First-principles data

Q: What does DFT (r2SCAN) give for the (0001) surface plane of CaIn$_2$ [P6$_3$/mmc, #194] (outermost layer Ca, subsurface In)?
A: The work function Φ is 2.3 eV.

Q: What does DFT (r2SCAN) give for the (10$\bar{1}$1) surface plane of CaMgPt$_2$Si$_2$ [P$\bar{3}$m1, #164] (outermost layer Mg, subsurface Pt)?
A: The work function Φ is 3.6 eV.

Q: What does DFT (r2SCAN) give for the (001) surface plane of TiCuGe [Pnma, #62] (outermost layer Cu, subsurface Ge)?
A: The work function Φ is 4.5 eV.

Q: What does DFT (r2SCAN) give for the (001) surface plane of Ta$_3$B$_2$ [P4/mbm, #127] (outermost layer 2 Ta, subsurface TaB$_2$)?
A: The work function Φ is 4.5 eV.

Q: What does DFT (r2SCAN) give for the (010) surface of PuPt [Cmcm] (ending in Pu over Pt)?
A: The work function Φ is 2.7 eV.

Q: What does DFT (r2SCAN) give for the (001) surface plane of tetragonal NbRu (outermost layer half a layer of Ru, subsurface Nb)?
A: The work function Φ is 4.0 eV.

Q: What does DFT (r2SCAN) give for the (013) surface plane of Ba$_3$Al$_2$Ge$_2$ [Immm, #71] (outermost layer Ba, subsurface Al)?
A: The work function Φ is 1.9 eV.

Q: What does DFT (r2SCAN) give for the (001) surface plane of CuGeSiP$_3$ [Cm, #8] (outermost layer Cu, subsurface P)?
A: The work function Φ is 4.6 eV.

Task: estimate the DFT (r2SCAN) result for the (31-1) surface of Zr4N3 [C2/m] (ending in Zr4N3 over Zr4N3).
Answer: work function Φ 2.8 eV

Task: estimate the DFT (r2SCAN) result for the (001) surface plane of Na$_4$AuTl [Fmmm, #69] (outermost layer half a layer of Na, subsurface Tl).
Answer: work function Φ 2.6 eV

Q: What does DFT (r2SCAN) give for the (001) surface plane of SrTiVO$_5$ [C2/c, #15] (outermost layer O, subsurface Ti)?
A: The work function Φ is 6.3 eV.

Task: estimate the DFT (r2SCAN) result for the (100) surface plane of C15 LaMg$_2$ [Fd$\bar{3}$m, #227] (outermost layer half a layer of Mg, subsurface La).
Answer: work function Φ 3.2 eV

Task: estimate the DFT (r2SCAN) result for the (001) surface plane of VGa [P4/mmm, #123] (outermost layer Ga, subsurface V).
Answer: work function Φ 4.8 eV

Q: What does DFT (r2SCAN) give for the (101) surface plane of ScTaRu$_2$ [P4/mmm, #123] (outermost layer Ru, subsurface Ta)?
A: The work function Φ is 4.0 eV.

Task: estimate the DFT (r2SCAN) result for the (001) surface plane of Sr$_2$Ir$_4$InSb$_3$ [P$\bar{4}$m2, #115] (outermost layer Sb, subsurface 2 Ir).
Answer: work function Φ 4.2 eV

Task: estimate the DFT (r2SCAN) result for the (101) surface plane of ZrFeP [Pnma, #62] (outermost layer ZrP, subsurface Zr).
Answer: work function Φ 3.4 eV

Task: estimate the DFT (r2SCAN) result for the (111) surface of MnCoRhGa [F-43m] (ending in half a plane of Co over Mn).
Answer: work function Φ 4.0 eV

Task: estimate the DFT (r2SCAN) result for the (10-10) surface of Zr9Mo4B [P63/mmc] (ending in 2 Zr over B).
Answer: work function Φ 3.5 eV

Task: estimate the DFT (r2SCAN) result for the (10$\bar{1}$0) surface plane of Zr$_5$Sn$_3$N [P6$_3$/mcm, #193] (outermost layer Sn, subsurface Zr).
Answer: work function Φ 4.2 eV

Q: What does DFT (r2SCAN) give for the (100) surface plane of V$_2$CuAl [P2$_1$/m, #11] (outermost layer VCu, subsurface VAl)?
A: The work function Φ is 4.5 eV.

Q: What does r2SCAN+rVV10 give for the (001) surface plane of Nd$_2$BiN [P4/nmm, #129] (outermost layer Nd, subsurface Bi)?
A: The work function Φ is 3.8 eV.

Q: What does DFT (r2SCAN) give for the (11$\bar{2}$0) surface plane of Zr$_2$Co$_{12}$P$_7$ [P$\bar{6}$, #174] (outermost layer Co, subsurface Zr$_2$P, Co, CoP and CoP)?
A: The work function Φ is 3.8 eV.

Q: What does DFT (r2SCAN) give for the (001) surface plane of DyCoGa$_5$ [P4/mmm, #123] (outermost layer 2 Ga, subsurface Co)?
A: The work function Φ is 4.2 eV.

Task: estimate the DFT (r2SCAN) result for the (10$\bar{1}$0) surface plane of SrAg$_5$ [P6/mmm, #191] (outermost layer Ag, subsurface 2 Ag).
Answer: work function Φ 4.1 eV